Simulation summary

Compound	Space group	System	Theory	Integrated spin density summed over all Ga sites [electrons]	Integrated spin density summed over all In sites [electrons]	Integrated spin density summed over all O sites [electrons]	Integrated spin density summed over all Zn sites [electrons]
monoclinic indium gallium zinc oxide (InGaZnO4)	P2/m	zinc on the gallium site adjacent to zinc on the gallium site (Zn_Ga–Zn_Ga), Ga and Zn ordered in rows, charge 0, spin 1, about C2h symmetry	DD-PBE0 on HSE06 geometries	0.00	-0.01	1.97	0.03